Simulation summary

crystal  space group  case  functional  result
Pb$_2$CdI$_6$  P-31m, trigonal  biaxially strained by -2.25% in the (0001) plane, cell otherwise fixed  DFT (LDA)  lowest optical phonon at the zone centre (negative if imaginary) 22.42 cm⁻¹
Mg3CdGe8  R-3m  -  MACE-MPA-0 (machine-learned potential)  lowest optical phonon at the zone centre (negative if imaginary) 38.53 cm⁻¹
InGa3BSb5  R3m  -  MACE-MPA-0 (machine-learned potential)  lowest optical phonon at the zone centre (negative if imaginary) 28.99 cm⁻¹
Zr$_3$Mg  Pmmm, orthorhombic  -  hybrid DFT (HSE06)  lowest optical phonon at the zone centre (negative if imaginary) 104.1 cm⁻¹
β-MgAgSb  -  +1.5% (100) biaxial strain  DFT-PBEsol  lowest optical phonon at the zone centre (negative if imaginary) 36.93 cm⁻¹
Ga5PSb4  R3m  on the lattice of In5PSb4  PET-OMat-S (machine-learned potential)  lowest optical phonon at the zone centre (negative if imaginary) 32.22 cm⁻¹
MoN$_2$  Fd-3m, cubic  -  DFT (r2SCAN)  lowest optical phonon at the zone centre (negative if imaginary) 52.06 cm⁻¹
ordered CdS$_{0.5}$Te$_{0.5}$  R3m, rhombohedral  -  PET-OMAD-S (machine-learned potential)  lowest optical phonon at the zone centre (negative if imaginary) 25.89 cm⁻¹
ordered In$_{0.2}$Al$_{0.8}$Sb  Imm2, orthorhombic  -  PET-OMAD-S (machine-learned potential)  lowest optical phonon at the zone centre (negative if imaginary) 41.11 cm⁻¹
RuPt  P4/nmm, tetragonal  -  DFT-PBEsol  lowest optical phonon at the zone centre (negative if imaginary) 94.89 cm⁻¹; resistivity from phonons at 300 K (in the basal plane) 7.332 μΩ cm; resistivity from phonons at 300 K (along c) 13.94 μΩ cm; electron-phonon coupling constant λ 0.438; electrons' mean free path at 300 K 7.723 nm
WH  P6$_3$/mmc, hexagonal  -4.5% (0001) biaxial strain  HISS+SOC  lowest optical phonon at the zone centre (negative if imaginary) 162.4 cm⁻¹
Cd$_6$SeTe$_5$  R3, rhombohedral  -  DFT (r2SCAN)  lowest optical phonon at the zone centre (negative if imaginary) 29.08 cm⁻¹
IrCuAl$_4$  C2/m, monoclinic  -  MACE-MPA-0 (machine-learned potential)  lowest optical phonon at the zone centre (negative if imaginary) 66.55 cm⁻¹
YSc$_3$In$_2$N$_6$  P3m1, trigonal  biaxially strained by +4.5% in the (10-10) plane, cell otherwise fixed  DFT (r2SCAN)  lowest optical phonon at the zone centre (negative if imaginary) 53.33 cm⁻¹
Zn$_2$SeCl$_2$  P-3m1, trigonal  -  DFT (LDA)  lowest optical phonon at the zone centre (negative if imaginary) 72.28 cm⁻¹
CaZnSn  P6$_3$mc, hexagonal  pressurized to 1 GPa  DFT (r2SCAN)  lowest optical phonon at the zone centre (negative if imaginary) 92.44 cm⁻¹